compound  case  theory  remark  excess stress per face along the cell's 6.93 Å edge (positive if tensile) [N/m]  excess stress per face perpendicular to the cell's 6.93 Å edge (positive if tensile) [N/m]  magnitude of the shear excess stress per face along the cell's 6.93 Å edge [N/m]
a free-standing (111) film of 5 cation layers cut from non-polar orthorhombic (Pbcn) HfO2  indexed on a 4.9 × 5.7 × 5.2 Å cell, at -3% biaxial strain, bare  r²SCAN+rVV10  not checked against measurements; the film left that phase as it relaxed, and what it became depends on the search  6.20  6.54  3.91